Ga DB (As_2O back-bonded) near Al2O3/In0.5Ga0.5As(001) with cation termination, 0.5 Å into the In0.5Ga0.5As from interface 1, the upper cation-terminated (001) face of In0.5Ga0.5As against Al2O3, total charge 0, reaction: Ga-H + HCl → Ga-Cl + H2; r2SCAN (remark: one path at one site in one model; not checked against measurements); reaction energy from separated reactants to separated products: -1.06 eV
reaction of NbF5 with CH3CH2OH to form Nb(CH3CH2O)F4 and HF in the gas phase; r2SCAN-D4//ωB97X-D3(BJ) (remark: the same calculation in ωB97M-V missed its lab check on transition metals' reaction enthalpies); reaction enthalpy at 298 K: 4.4 kJ/mol
pristine copper (100) substrate, N atom (in C2H6N; bonded to 2 C, and to 2 Cu of the surface) of reacted Sn(NMe2)4 (split into C6H18N3Sn (on Cu) and C2H6N (on Cu)), 0.99 nm⁻² coverage; r2SCAN+rVV10 (remark: other products may be lower); bond length N-C: 1.46 Å; shortest bond length N-Cu (to the surface): 1.99 Å; longest bond length N-Cu (to the surface): 2.00 Å; height above the adsorbate-free surface's top heavy atom: 1.7 Å
reaction ScCp3* → Sc(cyclo[CCHCHCHCH])Cp2* + H* on Al/Sc-terminated Al3Sc(111) precovered with 15.3 Al per nm², 2.03 nm² of surface per periodic cell; optB88-vdW//rev-vdW-DF2 (remark: the same calculation in rev-vdW-DF2 missed its lab check on clean surfaces' barriers; the barrier may be too high, as the path starts above the reactants' lowest state; the surface itself rearranges; a lower path, on which other bonds change too, may exist; the barrier may be too low, as DFT didn't follow the whole path); energy of the transition state relative to the gas-phase reactant: -0.30 eV; energy of the transition state less that on the clean surface, both relative to the gas: 0.18 eV
amorphous GeS2, reaction Ge-S + H2 → Ge-H + H-S of one molecule with one Ge-S bond, at one 2.33 Å bond picked for a low transition state, with the attacked Ge bonded to 4 S, and the leaving S to 3 Ge at angles of 76° and 81° to the bond; PBE0-D3(BJ) on r2SCAN+rVV10 geometries (remark: the same calculation in r2SCAN+rVV10 missed its lab check on reaction energies; a learned potential made the glass); reaction energy (from the free gas and the empty glass, negative if favourable): -0.47 eV
uncovered monoclinic ZrO2(-111), reaction TiCl3* → TiCl2* + Cl* (further dissociation; following TiCl4 → TiCl3* + Cl*; the grafted Ti is bonded to two O of the surface), cell cross-section 1.33 nm² parallel to the surface; r2SCAN+rVV10; Ti-Cl distance at the transition state (a bond that the reaction breaks): 2.51 Å; lower bound on the transition state's imaginary frequency: 38 cm-1
amorphous Ga-Zn oxide (Ga:Zn = 1:5), Zn atom (neighbours O at 1.94, 1.95 and 2.01 Å; H at 1.61 Å; nearest metal Zn at 2.93 Å; 1.61 Å from the defect) at interstitial H (charge -1; as H on metal; nearest metals Zn at 1.6 Å, Ga at 1.7 Å, Ga at 3.1 Å, Zn at 3.2 Å and Zn at 3.4 Å); r2SCAN (remark: such values missed their lab check; a learned potential made the glass; usually not the lowest form at this charge); quadrupole coupling C_Q of ⁶⁷Zn: -9.9 MHz; field-gradient asymmetry η: 0.23
β-Si3N4 [No. 176], vanadium substituting for Si, charge 0, spin 1/2, about Cs symmetry, nucleus: N with 3 Si at 1.73 to 1.74 Å, 4.22 Å from the atom with the most spin, mean of 2 alike; DD-PBE0 on HSE06 geometries; isotropic ¹⁴N hyperfine coupling a: 0.73 MHz; axial ¹⁴N hyperfine coupling b (A∥ = a + 2b): 0.12 MHz; quadrupole coupling eQVzz/h of ¹⁴N: -2.34 MHz; net spin on the atom (in its Voronoi cell): 0.001 electrons
a Si vacancy near the interface of pseudomorphic Si0.5Ge0.5 on Si(001), 2.0 Å into the Si from interface 1, at a site bonded to 4 Si; HSE06 (remark: one site in one model; a nearby site is lower; a lower state of another sort isn't counted; this method missed its lab check; includes rebonding); vertical level above valence band of Si0.5Ge0.5 (charge -1 to -2): 0.74 eV; relaxation energy after the vertical transition (charge -1 to -2): 0.40 eV; vertical level above valence band of Si0.5Ge0.5 (charge -2 to -1): 0.22 eV; relaxation energy after the vertical transition (charge -2 to -1): 0.12 eV; mass-weighted displacement ΔQ between the charge states (-1/-2): 7.3 amu^½ Å
TiO2(101) (anatase, clean surface), intact adsorbed XeF2, 0.86 nm⁻² coverage; r2SCAN on r2SCAN+rVV10 geometries (remark: at best metastable, as a reacted form is lower); shift of the vacuum level by the adsorbate (relative to the adsorbate-free surface): -0.44 eV
clean (100) surface of TiN, one impact of a neutral 5 eV O atom, normal impact, line of incidence missing the top N by 1.08 Å and the Ti 0.2 Å below the top by 1.12 Å, substrate at 0 K, z measured downward from the highest host atom, z < 0 above; r2SCAN molecular dynamics (remark: the total energy wasn't well conserved; one trajectory, not a mean); kinetic energy of the projectile (at 44.6 fs): 3.25 eV; kinetic energy of the projectile (at 54.7 fs): 3.07 eV; kinetic energy of the projectile (at 81 fs): 1.52 eV; kinetic energy of the projectile (at 175.3 fs): 0.03 eV; kinetic energy of the projectile (at 263.5 fs): 1.00 eV; kinetic energy of the projectile (at 306 fs): 0.68 eV
B diffusion along the coincidence interface of Ru(0001) with Ta-terminated WC-type TaN(0001), coincidence-site match of 16:13 surface cells, θ = 13.9°, TaN strain 2.2%, 2.2%; RPBE (remark: the same calculation in r2SCAN missed its lab check; an idealized interface); energy of the substitutional B above the most stable state of B there: 1.02 eV; energy of the interstitial B above the most stable state of B there: 0.00 eV
Ru65Zr35 in amorphous form, prepared by the melt-quenching technique; PBEsol (remark: a learned potential made the glass); density: 9.87 g/cm³
monoclinic HfO2 [P21/c], interstitial W, net spin 1 μB at charge +5 and 0 μB at charge +4; DD-r2SCAN (remark: the spin is unsure; an unsure charge correction; such values missed their lab check); relaxation energy (charge +5, from the geometry of charge +4): 0.86 eV; Huang Rhys factor (charge +5, from the geometry of charge +4): 19; effective phonon energy (charge +5, along the +5/+4 configuration coordinate): 36 meV; relaxation energy (charge +4, from the geometry of charge +5): 0.88 eV; Huang Rhys factor (charge +4, from the geometry of charge +5): 20; effective phonon energy (charge +4, along the +5/+4 configuration coordinate): 37 meV
4H-SiC, B–Be complex (B_Si–Be_Si), 4H polytype, charge 0, spin 1/2, on the hexagonal site of Si and the hexagonal site of Si, about C1 symmetry, nucleus: Be with 3 C at 1.77 to 1.82 Å, part of the defect, 1.82 Å from the atom with the most spin; HSE06 (remark: the cell is far too small for this state); principal ⁹Be hyperfine value (smallest in size): 0.28 MHz; principal ⁹Be hyperfine value (middle in size): 2.13 MHz; principal ⁹Be hyperfine value (largest in size): 2.62 MHz
wurtzite InN, Ti substituting for In, defect charge +1, conc. 1E20 cm-3, w/o free-carrier scattering, directional avg.; PBEsol (partly with r2SCAN force constants) + T-matrix and Boltzmann transport (remark: the same calculation in r2SCAN missed its lab check on dopants that give free carriers; the defect's scattering is probably a little low; from a small supercell, whose images affect the defect strongly; the host's gap nearly or wholly closes in this functional); lattice thermal conductivity at 300 K (with only the defect's force-constant change): 78.2 W/(m K)
α-cristobalite SiO2(101) with a single-silanol density of 4.9 nm⁻², band of the symmetric C-H stretch of CH3 bonded to O (3 modes per cell) at the reacting site before the step O-Hf(OMe)3* → O-HfH(OMe)2* + H2C=O (earlier: Hf(OMe)4 monomer binds at O-H and loses OMe as MeOH), cell covering 1.6 square nanometres; rev-vdW-DF2 (remark: not checked against measurements); infrared intensity (per cell, field normal to the surface): 81 km/mol
zinc-blende InP [No. 216], Ru substituting for In, overall spin moment 1 μB when the defect charge is 0, 2 μB when it is -1; HSE06; transition level above valence band (0/-1): 1.27 eV; transition level below conduction band (0/-1): 0.08 eV
Ge3N4 [No. 176], β-Si3N4 structure, uniaxial tensile stress along [2-1-10]; RPBE; true tensile stress (at 15% tensile strain): 28.2 GPa; true tensile stress (at 17.5% tensile strain): 30.8 GPa; true tensile stress (at 18.8% tensile strain): 31.3 GPa
3C-GaP, Hf substituting for Ga, minimum-energy configuration at every charge state; HSE06 (remark: not checked against measurements); change in formation energy at a hydrostatic volume change of -1.5% (charge +1, Fermi level at the valence band top): 108 meV; change in formation energy at a hydrostatic volume change of +1.5% (charge +1, Fermi level at the valence band top): -103 meV; change in formation energy at -2% biaxial strain in the (001) plane in the most favourable orientation (charge +1, Fermi level at the valence band top): 229 meV; change in formation energy at +2% biaxial strain in the (001) plane in the most favourable orientation (charge +1, Fermi level at the valence band top): -32 meV; change in formation energy at -1% strain under uniaxial stress along [110] in the most favourable orientation (charge +1, Fermi level at the valence band top): 96 meV; change in formation energy at +1% strain under uniaxial stress along [110] in the most favourable orientation (charge +1, Fermi level at the valence band top): -8 meV
N on O's site near the interface of amorphous SiO2 on amorphous InGaZnO4, 2.5 Å into the amorphous InGaZnO4 from interface 1, at a site bonded to 1 Ga + 1 In + 1 Zn; HISS (remark: one site in one model; a metastable level in HSE06; includes a wider rearrangement of the stack; not converged with the cell's size; the same calculation in HSE06 missed its lab check); transition level above valence band of amorphous InGaZnO4 (+1/0): 1.87 eV
pristine (111) facet of Ag, ordered monolayer of the phosphonic acid C6H6F9O3P (R-PO(OH)2 → RPO3H* + ½ H2, R = 1H,1H,2H,2H-perfluorohexyl), areal density 3.47 nm⁻², 1-molecule supercell; rev-vdW-DF2 (remark: this kind of calculation missed its lab check); monolayer thickness (from the uncoated surface's top atom to the molecules', not counting H): 10.7 Å
wurtzite GaN, Ca–F complex (Ca_Ga–F_i), charge -1, spin 1/2, about C1 symmetry, nucleus: Ga with 4 N at 1.93 to 1.97 Å, 1.97 Å from the atom with the most spin; PBEsol on HSE06 geometries (remark: the isotropic part lacks core polarization); isotropic ⁶⁹Ga hyperfine coupling a: -61.4 MHz; axial ⁶⁹Ga hyperfine coupling b (A∥ = a + 2b): -1.78 MHz
N-terminated rock-salt TaN(111) / CsCl-type NiAl(110) junction, bottom-to-top order, 11:8 surface-cell match, maximum strain 1.8%, 8° twist between close-packed rows of successive crystals; r2SCAN (remark: an idealized interface; a layer is distorted or partly rebuilt); interlayer spacing (between the lower TaN and the upper NiAl): 2.81 Å; shortest N-Al distance (between the lower TaN and the upper NiAl): 2.83 Å; shortest N-Ni distance (between the lower TaN and the upper NiAl): 3.05 Å